{"compound": "SiO(ads) → O(ads) + Si(ads) on Mo(110) with 10.7 O atoms per nm² preadsorbed", "system": "simulation cell of 1.12 nm² in the surface plane", "method": "optB88-vdW//rev-vdW-DF2", "remark": "the same calculation in rev-vdW-DF2 missed its lab check on clean surfaces' barriers; the layer has a lower arrangement that the search missed; the saddle has no imaginary mode on a rigid slab; the layer rearranges into a higher form than its reference, and a lower one may exist", "activation barrier from the adsorbed reactant [eV]": 0.76, "reverse activation barrier from the separately adsorbed products [eV]": 1.02, "energy of the transition state less that on the clean surface, both relative to the gas [eV]": 1.27}
{"compound": "reaction Rh(cod)(Cp)* → Rh(cod)* + (Cp)* on Rh(211)", "system": "cod: 1,5-cyclooctadiene", "method": "RPBE//rev-vdW-DF2", "remark": "the reactant is unbound in this method, so this means little", "activation barrier from the adsorbed reactant [eV]": 0.09}
{"compound": "the reaction TaH2(Cp)* → TaH(Cp)* + H* on N-terminated ε-TaN(10-11)", "method": "optB88-vdW//rev-vdW-DF2", "remark": "the same calculation in rev-vdW-DF2 missed its lab check; the barrier may be too low, as DFT didn't follow the whole path", "activation barrier from the adsorbed reactant [eV]": 0.69}
{"compound": "the reaction TiCl4* → TiCl3* + Cl* on Al-terminated γ-TiAl(110)", "method": "optB88-vdW//rev-vdW-DF2", "remark": "the same calculation in rev-vdW-DF2 missed its lab check", "activation barrier from the adsorbed reactant [eV]": 0.57, "energy of the transition state relative to the gas-phase reactant [eV]": -1.93}
{"compound": "SiH* dissociation to H* and Si* on the Ru(0001) surface", "method": "RPBE//rev-vdW-DF2", "activation barrier from the adsorbed reactant [eV]": 0.19}
{"compound": "reaction cyclo[C(CH2CH3)CH2CH2CHCH]* → EtCpH* + H* on Al/Ni-terminated NiAl(110)", "system": "EtCpH: 1-ethylcyclopentadiene", "method": "RPBE//rev-vdW-DF2", "activation barrier from the adsorbed reactant [eV]": 0.57}
{"compound": "the reaction AlHI* → AlI* + H* on Al/Rh-terminated RhAl(110)", "method": "rev-vdW-DF2", "remark": "this method missed its lab check; a bond is so stretched that an adsorbate may be little more than its pieces", "activation barrier from the adsorbed reactant [eV]": 0.01}
{"compound": "reaction Al(N(CH3)2)(CH3)2* → Al(N(CH3)2)(CH3)* + CH3* on Al/Sc-terminated Al3Sc(111)", "method": "rev-vdW-DF2", "remark": "this method missed its lab check", "activation barrier from the adsorbed reactant [eV]": 0.53, "energy of the transition state relative to the gas-phase reactant [eV]": -1.12}
{"compound": "splitting of chemisorbed CH2OH into adsorbed HCHO and a hydrogen adatom on Si-terminated CoSi2(111)", "method": "rev-vdW-DF2", "remark": "this method missed its lab check", "activation barrier from the adsorbed reactant [eV]": 0.77}
{"compound": "decomposition step of surface-bound cyclic CH2CH2CH2CH2CH2CH2 to cyclic CH2CH2CH2CH2CH2CH plus adsorbed H on Ni(111)", "method": "optB88-vdW//rev-vdW-DF2", "remark": "the same calculation in rev-vdW-DF2 missed its lab check", "activation barrier from the adsorbed reactant [eV]": 0.83, "energy of the transition state relative to the gas-phase reactant [eV]": 0.11}
{"compound": "splitting of surface-bound CH3NH2 into surface-bound CH3 and NH2 on the Si-terminated (210) face of HfSi (b shortest, a longest)", "method": "r²SCAN+rVV10//rev-vdW-DF2", "remark": "the same calculation in rev-vdW-DF2 missed its lab check", "activation barrier from the adsorbed reactant [eV]": 2.28, "energy of the transition state relative to the gas-phase reactant [eV]": 0.67}
{"compound": "COOH* dissociation into CO* and OH* on Pt(111)", "method": "r²SCAN+rVV10//rev-vdW-DF2", "remark": "the same calculation in rev-vdW-DF2 missed its lab check", "activation barrier from the adsorbed reactant [eV]": 0.63}
{"compound": "reaction Mo((CH3)3CNH)((CH3)3CN)(NH)* → Mo((CH3)3CN)2(NH)* + H* on Mo/N-terminated β-Mo2N(001)", "method": "r²SCAN+rVV10//rev-vdW-DF2", "remark": "the same calculation in rev-vdW-DF2 missed its lab check", "activation barrier from the adsorbed reactant [eV]": 1.00}
{"compound": "the reaction SiH2Cl* → SiH2* + Cl* on Si-terminated NbSi2(10-12)", "method": "r²SCAN+rVV10//rev-vdW-DF2", "remark": "the same calculation in rev-vdW-DF2 missed its lab check", "activation barrier from the adsorbed reactant [eV]": 0.30}
{"compound": "cleavage of adsorbed SiHCl3 into adsorbed SiCl3 and one H adatom on the Si-terminated (021) face of TiSi2 in the C49 structure (lattice constants ordered a < c < b)", "method": "optB88-vdW//rev-vdW-DF2", "remark": "the same calculation in rev-vdW-DF2 missed its lab check", "activation barrier from the adsorbed reactant [eV]": 0.25, "energy of the transition state relative to the gas-phase reactant [eV]": -0.20}
{"compound": "scission of a ring bond in cyclo[C(CH2CH3)(O)CHCHCHCH]*, yielding CH3CH2C(O)CHCHCHCH*, on Ir(111)", "method": "r²SCAN+rVV10//rev-vdW-DF2", "remark": "the same calculation in rev-vdW-DF2 missed its lab check", "activation barrier from the adsorbed reactant [eV]": 0.74}
{"compound": "reaction CO* → C* + O* on Si-terminated PtSi(011) (axes b < a < c)", "method": "rev-vdW-DF2", "remark": "this method missed its lab check; the surface itself rearranges; a much lower path may exist", "activation barrier from the adsorbed reactant [eV]": 2.24, "energy of the transition state relative to the gas-phase reactant [eV]": 1.60}
{"compound": "H transfer from adsorbed CH3CH2CH2CH3 to the Ni/Si-terminated NiSi(010) surface (unit cell with b < a < c) to give CH3CH2CH2CH2* and H*", "method": "optB88-vdW//rev-vdW-DF2", "remark": "the same calculation in rev-vdW-DF2 missed its lab check", "activation barrier from the adsorbed reactant [eV]": 1.34, "energy of the transition state relative to the gas-phase reactant [eV]": 0.86}
{"compound": "CH3CH(CH2)NC(CH3)NC(CH2)CH3* dissociation into CH3C(CH2)NC(CH3)N* and CH3CHCH2* on Cu(111)", "method": "r²SCAN+rVV10//rev-vdW-DF2", "remark": "the same calculation in rev-vdW-DF2 missed its lab check", "activation barrier from the adsorbed reactant [eV]": 1.24}
{"compound": "the reaction SiCl2OH* → SiCl2* + OH* on Si-terminated tetragonal MoSi2(112)", "method": "r²SCAN+rVV10//rev-vdW-DF2", "remark": "the same calculation in rev-vdW-DF2 missed its lab check", "activation barrier from the adsorbed reactant [eV]": 0.14}
{"compound": "reaction MoH2Cp2* → MoHCp2* + H* on Si-terminated Mo3Si(110)", "method": "rev-vdW-DF2", "remark": "this method missed its lab check", "activation barrier from the adsorbed reactant [eV]": 0.38, "energy of the transition state relative to the gas-phase reactant [eV]": -1.05}
{"compound": "the reaction CHOH* → CH* + OH* on Co/Si-terminated CoSi(100)", "method": "rev-vdW-DF2", "remark": "this method missed its lab check", "activation barrier from the adsorbed reactant [eV]": 0.78}
{"compound": "splitting of chemisorbed CH3N into adsorbed CH2N and a hydrogen adatom on Si-terminated NiSi2(111)", "method": "rev-vdW-DF2", "remark": "this method missed its lab check", "activation barrier from the adsorbed reactant [eV]": 0.57}
{"compound": "dissociation of adsorbed Al(CH2CHCH2)(N(CH3)2) into adsorbed Al(CH2CHCH2) and adsorbed N(CH3)2 on Al/Ir-terminated IrAl(110)", "method": "rev-vdW-DF2", "remark": "this method missed its lab check", "activation barrier from the adsorbed reactant [eV]": 1.10}
{"compound": "fragmentation of surface-bound AlH(CH3)2 into AlH(CH3) and CH3 adsorbates on Al-terminated θ-CuAl2(001) after preadsorption of 6.8 × 10¹⁴ CH3/cm²", "system": "simulation cell of 1.46 nm² in the surface plane", "method": "optB88-vdW//rev-vdW-DF2", "remark": "the same calculation in rev-vdW-DF2 missed its lab check on clean surfaces' barriers; the surface itself rearranges; the layer rearranges into a higher form than its reference, and a lower one may exist; the saddle has no imaginary mode on a rigid slab", "activation barrier from the adsorbed reactant [eV]": 0.61, "reverse activation barrier from the separately adsorbed products [eV]": 0.39}
{"compound": "reaction Ni(CH2CHCH)(Cp)* → Ni(Cp)* + CH2CHCH* on Ni-terminated δ-Ni2Si(100) (axes b < a < c)", "method": "RPBE//rev-vdW-DF2", "activation barrier from the adsorbed reactant [eV]": 0.35}
{"compound": "reaction CH2N* → HCN* + H* on Si-terminated ZrSi2(021) (axes c < a < b)", "method": "r²SCAN+rVV10//rev-vdW-DF2", "remark": "the same calculation in rev-vdW-DF2 missed its lab check", "activation barrier from the adsorbed reactant [eV]": 1.14}
{"compound": "CH2NH2(a) → CH2(a) + NH2(a), HfN(100), Hf/N termination", "method": "RPBE//rev-vdW-DF2", "remark": "the program warned about an electronic state", "activation barrier from the adsorbed reactant [eV]": 1.00}
{"compound": "Ru(PF3)* → Ru* + PF3* on the Al-terminated (100) surface of RuAl", "method": "rev-vdW-DF2", "remark": "this method missed its lab check", "activation barrier from the adsorbed reactant [eV]": 1.55}
{"compound": "loss of one CH3CH(CH2)CH3 ligand from Al(CH3CH(CH2)CH3)2(acac)* to form Al(CH3CH(CH2)CH3)(acac)* and CH3CH(CH2)CH3* on the Al/Co termination of CoAl(110)", "system": "acac: acetylacetonate", "method": "RPBE//rev-vdW-DF2", "remark": "the program warned about an electronic state; an earlier saddle may be higher; the reactant is unbound in this method, so this means little", "activation barrier from the adsorbed reactant [eV]": 1.07}
{"compound": "the reaction SiFCH3* → CH3* + SiF* on Si-terminated tetragonal WSi2(112)", "method": "optB88-vdW//rev-vdW-DF2", "remark": "the same calculation in rev-vdW-DF2 missed its lab check", "activation barrier from the adsorbed reactant [eV]": 1.33}
{"compound": "elementary step *NO → *N + *O on the Si-terminated (10-12) surface of TaSi2", "method": "optB88-vdW//rev-vdW-DF2", "remark": "the same calculation in rev-vdW-DF2 missed its lab check; the surface itself rearranges", "activation barrier from the adsorbed reactant [eV]": 0.29}